DFT results

Compound & Symmetry & Case & Functional & Remark & Electron affinity [eV] & experiment \\
\hline
monoclinic BaI$_{2}$O$_{6}$ & C2/c, no. 15 & (110) surface plane, thickness t = 12.3 Å & sX-LDA & - & 2.71 & - \\
monoclinic PuK$_{2}$Cl$_{6}$ & C2/m, no. 12 & (110) surface plane, thickness t = 11.7 Å & DFT-PBEsol & doubtful: the cells may differ in a second way, such as a distortion that only some of them made, so their differences needn't come from the stated change & 5.54 & - \\
CdC4N2H4Cl2 & C2/m & (100) surface, 11.5 Å film & DFT-HSE06 & - & 3.48 & - \\
MnTeMoO6 & - & Cl substituting for O (3-fold site) in a sheet, 1 in 24 & HSE03 & not the ground state; doubtful & 4.68 & - \\
monoclinic HgBa$_{2}$AsSb & P2$_{1}$/m, no. 11 & (010) surface plane, thickness t = 14.1 Å & DFT-HSE06 & - & 2.79 & - \\
orthorhombic Y$_{2}$MgBaO$_{5}$ & Immm, no. 71 & (100) surface plane, thickness t = 7.5 Å & DFT-PBEsol & - & 1.54 & - \\
rhombohedral ordered Hf$_{0.75}$Zr$_{0.25}$S$_{2}$ & R$\bar{3}$m, no. 166 & 2D sheet, 2 layers thick & rev-vdW-DF2 & - & 5.51 & - \\
Cu2O & Cmcm & (100) surface, 11.0 Å film & DFT-r2SCAN & - & 4.34 & Cu2O (Pn-3m): electron affinity = 3.1 eV (approximate value) \\
CsTlF2 & C2/m & (001) surface, 10.8 Å film & HSE12s & - & 1.65 & - \\
cubic CaSrGe & F$\bar{4}$3m, no. 216 & (110) surface plane, thickness t = 10.4 Å & DFT-PBEsol & - & 2.87 & - \\
MgTl2SiTe4 & I-42m & (100) surface, 16.7 Å film & r2SCAN+SOC & - & 4.75 & - \\
trigonal Ag$_{2}$CaSe$_{2}$ & P$\bar{3}$m1, no. 164 & (11$\bar{2}$0) surface plane, thickness t = 6.4 Å & DFT-HSE06 & - & 3.40 & - \\